DFT results

DFT-r2SCAN gives substitutional N on the S site (N_S) (site 5 of 7) in Mg4Zn4S7Se (Pm) (substituted fraction x = 1/14) a lattice constant a of 6.761 Å, a lattice constant b of 3.858 Å, a lattice constant c of 12.76 Å, a mean distance from the doped site to its 4 nearest neighbours of 2.017 Å and a change in volume per atom of -3.288 %.

DFT-r2SCAN gives W10GeSi5 (C2) a lattice constant a of 10.85 Å, a lattice constant b of 9.655 Å and a lattice constant c of 4.955 Å.

DFT-r2SCAN gives Pd3Au3Cu2 (Immm) a lattice constant a of 3.948 Å, a lattice constant b of 4.030 Å, a lattice constant c of 15.09 Å, a density of 14.35 g/cm³, a mean distance to the nearest neighbour of 2.668 Å and a shortest distance between two atoms of 2.612 Å.

DFT-r2SCAN predicts that Si substituting for C in Nb8CN4 (P4/mmm) (1 in 4) has a lattice constant a of 4.394 Å, a lattice constant c of 8.809 Å, a mean distance from the doped site to its 6 nearest neighbours of 2.344 Å and a change in volume per atom of 1.706 %.